Al5Ti (No. 38) | HSE06 | calculated bandgap 0.00 eV
Cl6Fr2GaTl (No. 225) | PBEsol (remark: without LO-TO splitting) | top zone-centre optical mode 279 cm⁻¹
AsNbRu (No. 216) | PBEsol | E_f -0.48 eV per atom
bismuth indate (BiInO3) (No. 26) | LAK (remark: doubtful: it includes the strain energy of another functional's geometry) | E_f -1.60 eV per atom
AgGaSe4Si (No. 82) | HSE06 | calculated direct gap Eg,dir 2.853 eV | harmonic average of the effective mass of holes over crystal directions 0.831 m_0
NbPt2S2Se4 (No. 156) | PBEsol+DMFT | calculated bandgap 0.00 eV
Sc3InN4 (Pm-3m), -3% uniaxial strain along [111], other dimensions held | MACE-MPA-0+D3(BJ) (machine-learned potential) | E_strain 13.87 meV/atom | uniaxial stress (tension positive) -13.14 GPa
Fe3Mn (No. 223) | r²SCAN | calculated bandgap 0.00 eV